compound & space group & system & method & remark & result \\
\hline
monoclinic HfO$_2$(-111), starting from the bare surface, with 2 Br put in place of O at 3.1 per nm² & - & recoil ejection of Hf from the surface, kick along the outward normal to the Hf atom, which has 5 Hf-O and 2 Hf-Br bonds to the surface and lies 2.43 Å below the highest atom, 1.31 nm² cell at 0 K & r2SCAN+rVV10 on r2SCAN geometries & not checked against measurements & energy to remove a neutral Hf atom to infinity without relaxation 23.64 eV \\
titanium & P6$_3$/mmc & Cl trapped at a vacancy, vacancies in equilibrium, under 1 bar each of HCl and H2, if no compound forms & r²SCAN & not checked against measurements & log₁₀ c$_{eq}$ (dissolved Cl atoms per host atom, T = 100 °C) -24.6; log₁₀ c$_{eq}$ (dissolved Cl atoms per host atom, T = 400 °C) -15.5; log₁₀ c$_{eq}$ (dissolved Cl atoms per host atom, T = 800 °C) -11.2 \\
normal-density SiO$_2$ continuous random network generated by bond switching & - & one HF molecule, at one cell's bottleneck, in a ring of 7 Si and 7 O atoms, centred 2.38 Å from the nearest atom of the undisturbed glass, closest contact H to O 1.57 Å, at the transition state & r2SCAN+rVV10 & the glass is a bond-switching model & QTAIM charge of the molecule -0.05 e; molecular bond length d 0.952 angstrom; largest single-atom displacement of the glass network 0.17 angstrom; glass strain energy 0.14 eV \\
amorphous Ga-Zn-O with Ga:Zn = 5:1 & - & Zn atom (bonded to 4 O; 3.76 Å from the defect) at an O vacancy with one H 2.1 Å away (charge -1; as H on metal; the missing O was bonded to 3 Ga; the metals nearest to the vacant site are Ga at 1.5 Å, Ga at 1.7 Å, Ga at 2.5 Å, Ga at 3.5 Å and Zn at 3.5 Å) & LAK on r2SCAN geometries & such values missed their lab check; a learned potential made the glass; metals trap two of the electrons & ⁶⁷Zn quadrupolar coupling constant C_Q 28.8 MHz \\
cubic gallium phosphide & - & Mo$_{Ga}$, in its lowest form at each charge & HSE & not checked against measurements & relaxation volume for q = +1, E$_F$ at the VBM 4.2 Å³; relaxation volume ΔV$_{rel}$ of the +1 charge state, Fermi energy at the conduction band edge 1.0 Å³; change in formation energy per unit tensile biaxial strain in the (001) plane for charge state +1 with the Fermi level at the valence band maximum -27 meV/%; first derivative of the defect formation energy with respect to tensile strain, [110] uniaxial stress, q = +1, Fermi level pinned at the top of the valence band -13 meV/% \\
S at the Σ = 9 (114)[1-10] symmetric tilt grain boundary in bcc W & - & interstitial, 1.17 solute atoms per nm² & PBEsol+SOC + Landauer transport & the same calculation in r2SCAN missed its lab check on pure metals' clean boundaries; may not be converged & change in specific resistance relative to the clean grain boundary 0.080 fΩ m²; RA product 1.68 fΩ m²; average probability of electron reflection 57.5 %; Landauer conductance per unit area 0.3430 ×10¹⁵ S/m² \\
vanadium nitride & P-6m2 & dissolved Mg, rich limits set by the pure elements or spontaneous vacancies, ignoring other compounds & optB86b-vdW on r2SCAN geometries & the same calculation in r2SCAN missed its lab check; a structure wasn't relaxed in its final electronic state; this route is in doubt & activation energy for V-vacancy-mediated diffusion at equilibrium under V-rich conditions, referenced to the most stable site 6.69 eV; activation energy for V-vacancy-mediated diffusion at equilibrium under N-rich conditions, referenced to the most stable site 3.95 eV \\
amorphous In-Ga-Zn oxide (In:Ga:Zn = 3:1:2) & - & O atom (of those within 4 Å) whose 1s level changes most at an O vacancy (charge 0) & LAK with a full core hole on r2SCAN geometries & such values missed their lab check; a learned potential made the glass; some sites may ionize in a larger cell; some sites include a lasting rearrangement of the glass & E$_{onset}$(defect) − E$_{onset}$(defect-free) for the O K edge of the same atom, averaged over 24 sites -0.34 eV; chemical shift of the O K absorption edge onset relative to the same atom with no defect (bottom of the range over 24 sites) -1.42 eV; shift of the O K-edge absorption threshold with respect to the same atom in the absence of the defect, maximum across 24 sites 0.31 eV; SD (1σ) of the shift in O K-edge XANES onset energy over 24 sites 0.37 eV; O K-edge onset shift relative to the same atom without the defect, averaged over the 5 sites bonded to 3 In and 1 Zn -0.20 eV; shift of the O K-edge absorption onset relative to the same atom without the defect, mean over the 5 sites bonded to 1 In, 1 Ga and 2 Zn -0.44 eV \\
gas-phase silylation Cu(iPr-amd) + SiH2Cl2 → Cu(SiHCl2) + HiPr-amd & - & HiPr-amd: N,N'-diisopropylacetamidine, iPr-amd: N,N'-diisopropylacetamidinate & transition-state theory with Eckart tunneling on ωB97M-V//ωB97X-D3(BJ) & not checked against measurements; overstated, as the saddle lies below the reactants; the pair may be trapped as a complex & base-10 logarithm of the high-pressure-limit probability of reaction per collision at 100 °C -3.3; base-10 logarithm of the high-pressure-limit probability of reaction per collision at 200 °C -3.9; base-10 logarithm of the high-pressure-limit probability of reaction per collision at 300 °C -4.3; base-10 logarithm of the high-pressure-limit probability of reaction per collision at 400 °C -4.5 \\
VSi2 & P6222 & free-standing 0.95 nm diameter [0001] nanowire, 36 atoms per repeat, as V12Si24 & r²SCAN & magnetic here, unlike the bulk, perhaps spuriously & mean relative bond-length change Δd/d$_0$ on relaxing the ideal bulk-truncated structure 0.0 %; max. NW cross-sectional width (nucleus to nucleus) 9.1 angstrom \\
Si vacancy with added 3 H near the interface of nitrided SiO2 on 4H-SiC(11-20) & - & 2.2 Å into the 4H-SiC from interface 1 & HSE & one site in one model; the defect moves or rebonds away from this site; includes a wider rearrangement of the stack; not checked against measurements & total energy gain from adding 3 free H atoms, charge state +1 throughout 10.62 eV; total energy gain from adding 3 free H atoms, charge state 0 throughout 11.85 eV; binding energy (positive if bound) relative to 3 free H atoms (Fermi level at mid-gap of 4H-SiC) 11.65 eV \\
Rh in place of one Si atom 4.5 Å below the Mo/Si-terminated tetragonal MoSi2(110) surface & - & - & r2SCAN+rVV10 on rescaled rev-vdW-DF2 geometries & the same calculation in rev-vdW-DF2 missed its lab check on pure metals & substitutional energy of Rh at the Si site (μ_Rh and μ_Si from the pure solids) 2.78 eV \\
Mo substituting for Al at the (211) twin boundary in θ-CuAl$_2$ & - & substituting on the most compressed Al site, one solute atom per 0.74 nm² & r²SCAN & not checked against measurements & segregation energy from substitutional solution in the CuAl$_2$ bulk (negative when the solute is bound) -0.36 eV \\
rock salt Al0.75Sc0.25N with Mg on 8.33% of the cation sites and Si on 8.33% of the cation sites & - & stress-free, one quasi-random Al28Sc12Si4Mg4N48 cell & r²SCAN & not checked against measurements & lattice parameter a 4.184 angstrom \\
Al$_4$Sb$_3$As & P-43m & Te$_{As}$, an ordered alloy & r2SCAN+rVV10 & - & QTAIM charge of the Te atom with the defect in the +1 charge state -1.42 e \\
a-InGaZnO (In:Ga:Zn = 1:1:4) & - & In atom (neighbours O at 2.03, 2.15, 2.19 and 2.25 Å; H at 1.78 Å; nearest metal Zn at 3.00 Å; 1.78 Å from the defect) at an O vacancy holding two H (charge 0; as two H on metals; the missing O was bonded to 1 In, 1 Ga and 2 Zn; nearest metals Ga at 1.8 Å, Zn at 2.1 Å, In at 2.4 Å, Zn at 2.6 Å and Ga at 3.3 Å) & r²SCAN & not checked against measurements; a learned potential made the glass; with the core hole its sign may differ & initial-state indium 1s core-electron binding energy minus its mean value in the film without defects 0.34 eV; initial-state In 1s core-level shift (CLS) from the same atom's binding energy in the pristine structure 0.05 eV \\
Si(100)-(2×1) with 0.5 ML OH and 0.5 ML H (one of each on every dimer, OH all on one side of the row) & - & band of the Si-O stretch of O bonded to Mo and Si (mixed with the antisymmetric Mo-O stretch of O bonded to Mo and Si; the lower in wavenumber of 2 such; one mode per cell) at the reacting site after the step O-H* + O-MoO2Cl* → (O)2MoO2* + HCl (earlier: MoO2Cl2 binds at O-H and loses Cl as HCl), 1.2 nm² cell & rev-vdW-DF2 & the product may have lower forms & ω$_{harm}$ 729 cm⁻¹ \\
2H-WS$_2$ (P63/mmc) with 6.25% of the S atoms replaced by Sb (2.3×10²¹ cm⁻³) & - & bulk layered crystal, periodic array of neutral dopants, at the undoped r2SCAN+rVV10 lattice, no spin-orbit coupling & r2SCAN on r2SCAN+rVV10 geometries & not checked against measurements; its carriers are neither clearly free nor bound & ΔE$_V$ on doping (host-core aligned) 0.172 eV; spectral weight retained by the valence band edge 93 %; Sb character of the VBM 4.5 %; VBM exchange splitting ΔE$_{ex}$ (minority − majority) 0.035 eV; ΔE$_C$ on doping (host-core aligned) 0.012 eV; CBM spectral weight 92 % \\
the reaction Zr(cyclo[C(CH3)CHCCHCH])* → Zr* + cyclo[C(CH3)CHCCHCH]* on Al-terminated D023-ZrAl3(110) & - & - & r2SCAN+rVV10//rev-vdW-DF2 & the same calculation in rev-vdW-DF2 missed its lab check & reaction barrier measured from the adsorbed reactant 2.43 eV \\
O dangling bond (backed by one Si) with added OH near the interface of SiO2 on Si0.75Ge0.25(001) strained to Si & - & 5.4 Å into the amorphous SiO2 from interface 1 & HSE & one site in one model; shallow levels aren't counted; a lower structure may be missing & stable charge state across the Si$_{0.75}$Ge$_{0.25}$ band gap 0.00 e \\
a-InGaZnO (In:Ga:Zn = 1:1:2) & - & O atom (bonded to 1 Ga and 2 Zn; to 1 Ga and 3 Zn without the defect; 1.65 Å from the defect) at interstitial H (charge +1; as a hydroxyl; nearest metals Zn at 2.4 Å, Zn at 2.6 Å, Zn at 2.8 Å, Ga at 2.9 Å and In at 3.0 Å) & HSE06 on r2SCAN geometries & such values missed their lab check; a learned potential made the glass; includes a lasting rearrangement of the glass; the sign means little, as η is near 1 & ¹⁷O quadrupole coupling C_Q (eQV_zz/h) -3.02 MHz \\
Ru(0001) without adsorbates & - & one impact of a neutral 50 eV Ar atom, incident along the normal, aimed at a point 0.1 Å from the middle of the widest gap between the top atoms, on a line that passes 1.46 Å from Ru at the top and 1.58 Å from Ru at the top, slab at 0 K & r2SCAN molecular dynamics & one trajectory, not a mean & kinetic energy of all atoms neither sputtered nor reflected at the end of the run (700 fs) 6.65 eV; final ΔE$_{pot}$ (t = 700 fs) 9.19 eV; heat carried away to the surrounding material via damping during the entire 700 fs simulation 29.13 eV \\
tetragonal KNbO$_3$(001) thin film (space group P4mm) with iron (001) top and bottom electrodes shorted together & - & 17 cation planes thick, ending in NbO2, bcc Fe strained to fit the film, abrupt single-domain model & r2SCAN+rVV10 & not checked against measurements & minimum in-plane principal strain applied to the electrode to match the film (positive for tension) -1.8 %; highest eigenvalue of the in-plane strain tensor of the electrode matched to the film (tension positive) -1.8 % \\
gas-phase dissociative electron attachment e⁻ + GeMe3(NiPr2) → GeMe3⁻ + NiPr2 & - & - & PBE0-D3(BJ)//ωB97X-D3(BJ) & not checked against measurements & thermochemical threshold at 0 K 1.86 eV \\